Compound & Case & Theory & Remark & a$_{iso}$(⁷³Ge) [MHz] & ⁷³Ge dipolar hyperfine constant T (A∥ = a$_{iso}$ + 2T) [MHz] \\
\hline
germanium & substitutional Au dopant, at the measured lattice, charge 0, spin 1/2, about Cs symmetry, nucleus: Ge with 4 Ge at 2.44 to 2.45 Å, 2.44 Å from the atom with the most spin, mean of 2 alike & DD-PBE0 on HSE06 geometries & sensitive to the k-mesh; rough, as it's sensitive to the k-mesh; the isotropic part lacks core polarization & -6.24 & -2.15 \\